Calculated properties

monoclinic SrLaAgSe3 (P21/m, monoclinic)
functional: r²SCAN+rVV10
energy above the hull (EAH): 38 meV atom⁻¹
cohesive energy: 4.69 eV/atom
mass density: 5.74 g/cm³

tetragonal Ba2Pd4In3Ga (P-4m2, tetragonal)
functional: DFT-r2SCAN
closest Pd–Ga contact distance: 2.68 angstrom
closest Pd–In contact distance: 2.68 angstrom
closest Ba–Pd contact distance: 3.48 angstrom